Task: estimate the r2SCAN+rVV10//rev-vdW-DF2 result for the reaction Ru(C2H5)Cp(CO)* → Ru(C2H5)(Cp)* + CO* on Ru(10-11) (remark: this method puts whole depositions too far uphill; a bond is so stretched that an adsorbate may be little more than its pieces).
Answer: reaction energy with each species adsorbed separately 0.05 eV

Task: estimate the rev-vdW-DF2//r2SCAN+rVV10 result for the etch step *MoI3 + *I → MoI4(g) (the Mo is an adatom, and takes I from the terrace) on Mo(110) whose terrace holds 3.6 I atoms per nm² (1.12 nm² cell) (remark: not checked against measurements; the open-shell product is less sure).
Answer: reaction energy to the separated products 6.70 eV and energy of the desorbed gaseous product relative to its adsorbed state 6.74 eV